Li₄Ca₂MgSi₂N₆ [C2/m, no. 12] by r²SCAN -> ρ_calc 2.83 g/cm3, energy relative to competing phases -12 meV/atom, atomisation energy per atom 4.49 eV/atom